Computed values

formula  case  theory  remark  result
R3m InGaZnO4 with 11.1% of the Ga atoms replaced by As (1.4×10²¹ cm⁻³)  crystal with Ga and Zn in separate layers, periodic array of neutral dopants, at the undoped r2SCAN lattice, site symmetry m, no spin-orbit coupling  TASK on r2SCAN geometries  not checked against measurements; another form is close in energy, and other methods may prefer it; one dopant per cell can't show mixed charge states  host-band free-carrier count per dopant 0.00
β-Ga2O3 (C2/m) with Te on 4.17% of the Ga sites (1.6×10²¹ cm⁻³)  periodic array of neutral dopants, site beside 6 O, at the undoped r2SCAN lattice, site symmetry m, no spin-orbit coupling  TASK on r2SCAN geometries  not checked against measurements; another form is close in energy, and other methods may prefer it; one dopant per cell can't show mixed charge states  host-band free-carrier count per dopant 0.00
β-Ga2O3 (C2/m) containing Lu_Ga defects at 6.3×10²⁰ cm⁻³ (1.67% of all Ga sites)  periodic array of neutral dopants, site beside 6 O, at the undoped r2SCAN lattice, no spin-orbit coupling  LAK on r2SCAN geometries  not checked against measurements  host-band free-carrier count per dopant 0.00
Zn2SnO4 (P4122) doped with Ce on 6.25% of the Sn sites (7.7×10²⁰ cm⁻³)  periodic array of neutral dopants, at the undoped r2SCAN lattice, no spin-orbit coupling  LAK on r2SCAN geometries  not checked against measurements  host-band free-carrier count per dopant 0.00
N-doped Si (Fd-3m, 2.3×10²⁰ cm⁻³, 0.463 at.% substitutional N)  periodic array of neutral dopants, at the undoped r2SCAN lattice, site symmetry 3m, no spin-orbit coupling  TASK on r2SCAN geometries  not checked against measurements; another form is close in energy, and other methods may prefer it; one dopant per cell can't show mixed charge states  host-band free-carrier count per dopant 0.00
R3m InGaZnO4 with 11.1% of the Ga atoms replaced by Sb (1.4×10²¹ cm⁻³)  crystal with Ga and Zn in separate layers, periodic array of neutral dopants, at the undoped r2SCAN lattice, site symmetry m, no spin-orbit coupling  LAK on r2SCAN geometries  not checked against measurements; another form is close in energy, and other methods may prefer it; one dopant per cell can't show mixed charge states  host-band free-carrier count per dopant 0.00
Mo-site-doped 2H-MoTe2 (P63/mmc) with an atomic ratio Hf/(Mo + Hf) of 4.17% (5.4×10²⁰ cm⁻³)  bulk layered crystal, periodic array of neutral dopants, at the undoped r2SCAN+rVV10 lattice, site symmetry mm2, no spin-orbit coupling  LAK on r2SCAN+rVV10 geometries  not checked against measurements; another form is close in energy, and other methods may prefer it; one dopant per cell can't show mixed charge states  host-band free-carrier count per dopant 0.00
bulk GaN (P63mc) in which scandium occupies 2.78% of the gallium positions (impurity density 1.2×10²¹ cm⁻³)  periodic array of neutral dopants, at the undoped r2SCAN lattice, no spin-orbit coupling  HSE06 on r2SCAN geometries  not checked against measurements  host-band free-carrier count per dopant 0.00; calculated E_g (undoped host) 3.199 eV; calculated doped-supercell band gap (filled to empty bands, sampled k-points) 3.304 eV
2H-WSe2 (P63/mmc) with C on 2.08% of the Se sites (6.7×10²⁰ cm⁻³)  bulk layered crystal, periodic array of neutral dopants, at the undoped r2SCAN+rVV10 lattice, no spin-orbit coupling  r2SCAN on r2SCAN+rVV10 geometries  not checked against measurements; one dopant per cell can't show mixed charge states  host-band free-carrier count per dopant 0.00
SnO2:Se (P42/mnm, 1.04% of O sites, [Se] = 5.7×10²⁰ cm⁻³)  periodic array of neutral dopants, at the undoped r2SCAN lattice, site symmetry m, no spin-orbit coupling  TASK on r2SCAN geometries  not checked against measurements; another form is close in energy, and other methods may prefer it  host-band free-carrier count per dopant 0.00
heavily arsenic-doped β-Ga2O3 (C2/m) with dopants occupying 8.33% of the gallium sites (3.2×10²¹ atoms/cm³)  periodic array of neutral dopants, site beside 6 O, at the undoped r2SCAN lattice, site symmetry m, no spin-orbit coupling  DFT-r2SCAN  not checked against measurements; one dopant per cell can't show mixed charge states  host-band free-carrier count per dopant 0.00
antimony-doped InAs (F-43m) with a dopant concentration of 5.6×10²⁰ atoms/cm³ (3.12% of the arsenic replaced)  periodic array of neutral dopants, at the undoped r2SCAN+rVV10 lattice, no spin-orbit coupling  TASK on r2SCAN geometries  not checked against measurements  host-band free-carrier count per dopant 0.00
β-Ga2O3 (C2/m) with Y on 1.67% of the Ga sites (6.3×10²⁰ cm⁻³)  periodic array of neutral dopants, site beside 6 O, at the undoped r2SCAN lattice, no spin-orbit coupling  LAK on r2SCAN geometries  not checked against measurements  host-band free-carrier count per dopant 0.00
BN in the cubic F-43m structure with 3.12% of the N atoms replaced by Ge (2.7×10²¹ cm⁻³)  periodic array of neutral dopants, at the undoped r2SCAN lattice, site symmetry 3m, no spin-orbit coupling  TASK on r2SCAN geometries  not checked against measurements; another form is close in energy, and other methods may prefer it; one dopant per cell can't show mixed charge states  host-band free-carrier count per dopant 0.00
cubic SrTiO3 (Pm-3m) with Ge on 12.5% of the Ti sites (2.1×10²¹ cm⁻³)  periodic array of neutral dopants, at the undoped r2SCAN lattice, no spin-orbit coupling  HSE06 on r2SCAN geometries  not checked against measurements  host-band free-carrier count per dopant 0.00; calculated E_g (undoped host) 3.307 eV; calculated doped-supercell band gap (filled to empty bands, sampled k-points) 3.352 eV
F-doped 2H-WS2 (P63/mmc, 6.25% of S sites substituted, 2.3×10²¹ cm⁻³)  bulk layered crystal, periodic array of neutral dopants, at the undoped r2SCAN+rVV10 lattice, site symmetry m, no spin-orbit coupling  TASK on r2SCAN+rVV10 geometries  not checked against measurements; another form is close in energy, and other methods may prefer it; one dopant per cell can't show mixed charge states  host-band free-carrier count per dopant 0.00
InGaZnO4 (R3m) with [La_Ga] = 7.7×10²⁰ cm⁻³ (6.25% of all Ga sites)  crystal with Ga and Zn in separate layers, periodic array of neutral dopants, at the undoped r2SCAN lattice, no spin-orbit coupling  TASK on r2SCAN geometries  not checked against measurements  host-band free-carrier count per dopant 0.00
tin-doped AlSb (F-43m) with a dopant concentration of 5.4×10²⁰ atoms/cm³ (3.12% of the aluminum replaced)  periodic array of neutral dopants, at the undoped r2SCAN+rVV10 lattice, no spin-orbit coupling  HSE06 on r2SCAN geometries  not checked against measurements; one dopant per cell can't show mixed charge states  host-band free-carrier count per dopant 0.00
Ge-doped MgZnO2 (Pmc2₁), 6.25% Ge_Zn, 1.3×10²¹ cm⁻³  ordered alloy, periodic array of neutral dopants, at the undoped r2SCAN lattice, site symmetry m, no spin-orbit coupling  DFT-r2SCAN  not checked against measurements; another form is close in energy, and other methods may prefer it; one dopant per cell can't show mixed charge states  host-band free-carrier count per dopant 0.00
2H-MoSe2 (P63/mmc) with Fe on 4.17% of the Mo sites (6.7×10²⁰ cm⁻³)  bulk layered crystal, periodic array of neutral dopants, at the undoped r2SCAN+rVV10 lattice, site symmetry mm2, no spin-orbit coupling  TASK on r2SCAN+rVV10 geometries  not checked against measurements; another form is close in energy, and other methods may prefer it; one dopant per cell can't show mixed charge states  host-band free-carrier count per dopant 0.00
SiC (polytype 4H, P63mc) with 7.6×10²⁰ cm⁻³ of S impurities at 1.56% occupancy of the C sublattice  periodic array of neutral dopants, site beside 4 Si (hexagonal), at the undoped r2SCAN lattice, site symmetry m, no spin-orbit coupling  DFT-r2SCAN  not checked against measurements; another form is close in energy, and other methods may prefer it; one dopant per cell can't show mixed charge states  host-band free-carrier count per dopant 0.00
Br-doped 2H-MoTe2 (P63/mmc, 6.25% of Te sites substituted, 1.6×10²¹ cm⁻³)  bulk layered crystal, periodic array of neutral dopants, at the undoped r2SCAN+rVV10 lattice, site symmetry m, no spin-orbit coupling  LAK on r2SCAN+rVV10 geometries  not checked against measurements; another form is close in energy, and other methods may prefer it; one dopant per cell can't show mixed charge states  host-band free-carrier count per dopant 0.00
4H-SiC:O (P63mc, [O] = 1.3×10²¹ cm⁻³, 2.78% of Si sites)  periodic array of neutral dopants, site beside 4 C (hexagonal), at the undoped r2SCAN lattice, site symmetry m, no spin-orbit coupling  DFT-r2SCAN  not checked against measurements; another form is close in energy, and other methods may prefer it; one dopant per cell can't show mixed charge states  host-band free-carrier count per dopant 0.00